Computed values

Within DFT-r2SCAN, fcc Rh Σ9 (221)[1-10] symmetrical tilt grain boundary with Si impurity (substituting on the most compressed Rh site, one solute atom per 0.87 nm²) (remark: this method missed its lab check) is found to have a dopant or impurity segregation energy, bulk Rh substitutional site as zero (negative if trapped) of -0.02 eV.

Co at the coincidence heterointerface of Rh(111) on Si-terminated 3C-SiC(111) (substituting on the most compressed Rh site, one solute atom per 0.75 nm², matched at 4:3 surface cells, rotated by 30°, SiC strained by 0.7% and 0.7%) was studied in DFT-r2SCAN (remark: not checked against measurements; an idealized interface, with no sites tried inside the SiC), where its dopant or impurity segregation energy, bulk Rh substitutional site as zero (negative if trapped) equals -0.07 eV.

S at the Rh/TaN coincidence phase boundary, (111) plane of Rh against the Ta-terminated (0001) plane of WC-type TaN (one solute atom per 1.00 nm², matched at 16:13 surface cells, rotated by 13.9°, TaN strained by 1.5% and 1.5%) was studied in RPBE (remark: not checked against measurements; an idealized interface, with no sites tried inside the TaN), where its solute segregation energy to the lowest-energy site from a substitutional site in bulk Rh (negative if bound) equals -0.58 eV.

Ti at the coincidence interface of Rh(111) with N-terminated TiN(111) (substituting for Rh 1.0 Å from the interface plane, one solute atom per 1.00 nm², matched at 16:13 surface cells, rotated by 13.9°, TiN strained by -0.4% and -0.4%) was studied in DFT-r2SCAN (remark: not checked against measurements; an idealized interface, with no sites tried inside the TiN), where its dopant or impurity segregation energy, bulk Rh substitutional site as zero (negative if trapped) equals -0.24 eV.

Within DFT-r2SCAN, aluminum at the coincidence-lattice interface of rhodium (111) with the (0001) face of β-phase Si3N4 (one solute atom per 1.56 nm², matched at 25:3 surface cells, rotated by 30°, Si3N4 strained by 2% and 2%) (remark: not checked against measurements; an idealized interface, with no sites tried inside the Si3N4) is found to have a solute segregation energy to the lowest-energy site from a substitutional site in bulk Rh (negative if bound) of -0.40 eV.

Mo segregant at the O-terminated Rh(111)/SiO2(0001) coincidence interface (SiO2 as α-quartz) (one solute atom per 0.81 nm², matched at 13:4 surface cells, rotated by 13.9°, SiO2 strained by -1.5% and -1.5%) was studied in RPBE (remark: not checked against measurements; an idealized interface, with no sites tried inside the SiO2), where its solute segregation energy to the lowest-energy site from a substitutional site in bulk Rh (negative if bound) equals -1.00 eV.

P segregant at the Al-terminated Rh(111)/α-Al2O3(0001) coincidence interface (substituting on the most compressed Rh site, one solute atom per 0.75 nm², matched at 3:1 surface cells, rotated by 30°, Al2O3 strained by -2.2% and -2.2%) was studied in DFT-r2SCAN (remark: not checked against measurements; an idealized interface, with no sites tried inside the Al2O3; the cell's two interfaces act on each other across the thin layer; the host has moments that may be an artifact), where its dopant or impurity segregation energy, bulk Rh substitutional site as zero (negative if trapped) equals -0.85 eV.

the Rh(111)/bcc Ta(110) CSL heterointerface containing Cu (substituting on the most compressed Rh site, one solute atom per 0.75 nm², matched at 6:5 surface cells, rotated by 19.5°, Ta strained by -0.4% and -2.4%) was studied in DFT-r2SCAN (remark: not checked against measurements; an idealized interface, with no sites tried inside the Ta), where its dopant or impurity segregation energy, bulk Rh substitutional site as zero (negative if trapped) equals -0.06 eV.